DFT results

Compound; Space group; System; Theory; Result
(0001)-oriented Ti4ZnN2 surface; P6_3/mmc, #194; slab: large; RPBE; hydrogen adsorption energy calculated with the RPBE functional -1.283 eV
Ca3Zn2Sn3; Cmcm; (010) surface; RPBE; "hydrogen adsorption energy calculated with the RPBE functional 0.13 eV; adsorption energy of OH calculated with the RPBE functional -1.18 eV; RPBE-calculated ΔE_ads(H) − ΔE_ads(OH) 1.31 eV"
(011)-oriented orthorhombic PtSi surface; -; -; RPBE; "hydrogen adsorption energy calculated with the RPBE functional -0.607 eV; adsorption energy of CO calculated with the RPBE functional -0.40 eV; RPBE-calculated ΔE_ads(H) − ΔE_ads(CO) -0.21 eV"
(10-110)-oriented Pb4GeTe5 surface; R-3m, #166; -; RPBE; hydrogen adsorption energy calculated with the RPBE functional 0.88 eV